MS-PBEl predicts that Mg3HfTi2Ag6 (No. 65) (ε_[100] = -1%, uniaxial) has a total magnetic moment per atom of 0.27 μB/atom.

WC gives Fe (Fm-3m) (+1% uniaxial strain along [111]) a N(E) within ~0.2 eV of EF of 1.620 states/eV per atom, an average Fermi velocity of 3.759 10⁵ m/s and a spin polarization near the Fermi level of -9.29 %.

PBEsol gives Ba3Fe3Si2TaO14 (No. 150) (up-up-down spin configuration) a total magnetic moment per atom of 0.22 μB/atom.

MACE-MPA-0 (machine-learned potential) gives KCuBi2O2Se2 (No. 115) a mean atomic volume of 20.6 A^3/atom.